Compound & Space group & Case & Functional & Remark & Result \\
\hline
low-density amorphous InGaZnO₄ (5.53 g/cm³) & - & Ga atom (bonded to 4 O; 3.50 Å from the defect) at an O vacancy holding one H (charge +1; as H on metal; the missing O was bonded to 1 In, 1 Ga and 2 Zn; nearest metals Ga at 1.9 Å, Zn at 2.0 Å, In at 2.3 Å, Zn at 2.6 Å and Ga at 3.5 Å) & r2SCAN & such values missed their lab check; a learned potential made the glass & C_Q(⁷¹Ga) 12.4 MHz; electric field gradient asymmetry parameter 0.57 \\
amorphous phase of ZrO₂ & - & reaction Zr-O + NH3 → Zr-NH2 + H-O of one molecule with one Zr-O bond, lowest located in a site search for this bond type & r2SCAN+rVV10 & this method missed its lab check on reaction energies; a learned potential made the glass; the search is unsure in glasses with a metal; the attacked bond doesn't fully break & product-state energy with the free molecule plus empty glass as the zero of energy (negative = more stable) -0.21 eV \\
dissociation of adsorbed IrO into adsorbed Ir and O on Ir(211) & - & - & r2SCAN+rVV10//rev-vdW-DF2 & the same calculation in rev-vdW-DF2 missed its lab check; the barrier may be too low, as DFT didn't follow the whole path & Ea from the adsorbed reactant 1.16 eV \\
In-Ga-Zn oxide (amorphous, 1:1:4 metal atomic ratio) & - & O atom (bonded to 3 Zn; to 4 Zn without the defect; 2.75 Å from the defect) at an O vacancy (charge +2; the missing O was bonded to 1 In, 1 Ga and 2 Zn; nearest metals Ga at 2.0 Å, Zn at 2.1 Å, Zn at 2.6 Å, In at 2.7 Å and Zn at 3.2 Å) & LAK on r2SCAN geometries & such values missed their lab check; a learned potential made the glass; includes a lasting rearrangement of the glass & oxygen-17 quadrupolar coupling C_Q 1.96 MHz \\
amorphous HfO2 with 6.7 OH per nm² & - & reaction [C4H4N]* + HfCp(NMe2)3 → NMe2* + [C4H4N]Hf(C5H5)(NMe2)2 (HfCp(NMe2)3 = (cyclopentadienyl)tris(dimethylamido)hafnium) at a full inhibitor layer of pyrrole (bound by pyrrole + OH* → C4H4N* + H2O; 3.3 per nm²), less one molecule per cell,, 1.19 nm² cell, gas at 10 Pa & transition-state theory on ωB97M-V//r2SCAN+rVV10 & not checked against measurements; from a constrained structure, not a true saddle; one patch of a glass that a learned potential made; with estimated vibrations & kB T² d ln k/dT for the reaction from the adsorbed state at 250 °C 1.08 eV; log10(k/s⁻¹) from the adsorbed state at 250 °C 0.0; decadic logarithm of the reverse reaction rate constant, k in s⁻¹, at 250 °C 3.2; base-10 logarithm of the reactive sticking coefficient, 250 °C -5.8 \\
(2×1)-reconstructed Si(100) surface with one Si–NH₂ and one Si–H per dimer, all Si–NH₂ on the same side of the row & - & C atom (in C9H24HfN3; bonded to 3 H and N; one of 3 alike) of the adsorbed product of the step N-H* + Hf(NEtMe)4 → N-Hf(NEtMe)3* + HNEtMe, areal coverage of 0.85 per square nanometer & PBEsol ΔSCF on r2SCAN+rVV10 geometries & not checked against measurements; the product may have lower forms & change in C 1s binding energy from its value for C bonded to 3 H and one N in tetrakis(ethylmethylamido)hafnium(IV) vapour -1.09 eV \\
gaseous MoCl(CO)2 & - & name: dicarbonylchloromolybdenum & ωB97X-D3(BJ) & a ground state's spin is unsure & distance between the molybdenum and chlorine atoms 2.311 Å; distance from central Mo to ligand C 1.997 Å; C-Mo-C bond angle 83 deg; smallest ∠(C–Mo–Cl) 137 deg; widest angle at molybdenum between Mo–C and Mo–Cl bonds 140 deg \\
CaF₂ (calcium fluoride) & Fm3̄m & oxygen substituting for fluorine & DD-RSH-CAM & this method missed its lab check on levels & PL FWHM (300 K, hole capture, initial charge -1) 0.85 eV \\
HfZrO₄ (hafnium zirconium oxide) & Pc & hydrogen at an interstitial site, polar orthorhombic phase, Hf and Zr in alternate (001) planes, charge -1, C1 symmetry, local vibrational mode: the 3rd highest of 3 & HSE06 at r2SCAN's lattice & - & harmonic vibrational frequency (96-site supercell, single k-point) 1114 cm-1 \\
an O vacancy holding two H in amorphous In-Ga-Zn oxide (In:Ga:Zn = 2:1:3) & - & - & r2SCAN & a learned potential made the glass; not checked against measurements & σ(ΔE) over sites per H for vacancy filling from H₂(g), q_empty = 0, q_filled = 0, EF = E_CBM 0.34 eV; σ(ΔE) over sites per H for vacancy filling from H₂(g), q_empty = +2, q_filled = 0, EF = E_CBM 0.25 eV \\
gaseous BeCl2 & - & name: beryllium dichloride & binary-encounter-Bethe (BEB) theory on Hartree-Fock orbitals with an ωB97M-V threshold & not checked against measurements & maximum total electron ionization cross section σ_max 7.81 Å²; electron energy E_max at peak ionization cross section 68 eV \\
gas-phase reaction W(C2Me2)(CO)5 → W(C2Me2)(CO)4 + CO & - & C2Me2: 2-butyne & ωB97M(2)//PBE0-D3(BJ) & this method missed its lab check & ΔH_diss(298 K) of the bond 81.1 kJ/mol \\
an isolated pair of neutral Na and K atoms & - & lowest electronic state found, relative to the separate atoms & scalar-relativistic Hartree-Fock & not checked against measurements & two-body interaction energy at 0.9 Å separation 87.60 eV; two-body interaction energy at 1 Å separation 63.07 eV; two-body interaction energy at 1.1 Å separation 45.63 eV; two-body interaction energy at 1.2 Å separation 32.52 eV; two-body interaction energy at 1.3 Å separation 22.88 eV; two-body interaction energy at 1.4 Å separation 16.06 eV \\
the reaction CHNH* → CH* + NH* on Si/Ti-terminated C54-TiSi2(131) (axes a < b < c) & - & - & harmonic transition-state theory on r2SCAN+rVV10//rev-vdW-DF2 & the same calculation in rev-vdW-DF2 missed its lab check on barriers & log10 of the forward rate coefficient in s⁻¹ at 200 °C 1.0; log10 of the forward rate coefficient in s⁻¹ at 300 °C 3.2; log10 of the forward rate coefficient in s⁻¹ at 400 °C 4.8; log10 of the backward rate constant in site⁻¹ s⁻¹ at 300 °C and unit coverages -8.3 \\
formation of cyclo[CH₂CH₂CH₂CH₂CHCH]* and H* from cyclo[CH₂CH₂CH₂CH₂CH₂CH]* on the Ni(111) facet & - & - & harmonic transition-state theory on RPBE//rev-vdW-DF2 & - & log10 of the forward rate coefficient in s⁻¹ at 200 °C 8.0; log10 of the forward rate coefficient in s⁻¹ at 300 °C 8.9; log10 of the forward rate coefficient in s⁻¹ at 400 °C 9.5; log10 of the backward rate constant in site⁻¹ s⁻¹ at 300 °C and unit coverages 7.0 \\
amorphous Ta2O5 & - & reaction Ta-O + H2 → Ta-H + H-O of one molecule with one Ta-O bond, at one 2.05 Å bond picked as typical, with the attacked Ta bonded to 6 O, and the leaving O to 3 Ta at angles of 108° and 124° to the bond, with the molecule beside it, before it reacts & r2SCAN+rVV10 & a learned potential made the glass & net charge on the attacked Ta by Bader partitioning 2.92 e; net atomic charge of the leaving O from Bader analysis -1.26 e; Bader charge on the attacking H atom of the molecule -0.02 e; net Bader charge on the transferring H 0.02 e \\